According to PBEsol, RhPt (R-3m) has an E$_f$ of 0.00 eV per atom.
According to r2SCAN, tetragonal Cs$_4$Sr$_4$P$_2$BiAs (#107) has an E$_f$ of -0.93 eV per atom.
According to PBEsol, orthorhombic Al$_2$La$_2$Sr (#65) has an E$_f$ of -0.21 eV per atom.
According to r2SCAN+D3(BJ), Sr2IBr3 (P-4m2) (remark: doubtful: it includes the strain energy of another functional's geometry) has an E$_f$ of -2.49 eV per atom.
At the SOGGA level, orthorhombic MgBaS$_2$ (#63) shows an E$_f$ of -1.73 eV per atom.
At the SCAN+rVV10 level, hexagonal Ga$_2$Au$_2$HfLa (#187) shows an E$_f$ of -0.90 eV per atom.
At the AM05 level, monoclinic La$_4$S$_4$TeSe (#12) shows an E$_f$ of -2.02 eV per atom.
According to PBEsol, tetragonal RhFeBaP$_2$ (#119) has an E$_f$ of -0.98 eV per atom.
At the r2SCAN+D3(BJ) level, tetragonal SnZn$_2$Te$_4$ (#82) shows an E$_f$ of -0.36 eV per atom.
At the SOGGA level, Sr3PdAs4 (Immm) shows an E$_f$ of -0.86 eV per atom.
According to WC, Ba3SrTaNbO9 (P3m1) (remark: doubtful: it includes the strain energy of another functional's geometry) has an E$_f$ of -3.02 eV per atom.
According to HSE06, tetragonal ZrSrO$_2$S (#99) (remark: doubtful: it includes the strain energy of another functional's geometry) has an E$_f$ of -3.01 eV per atom.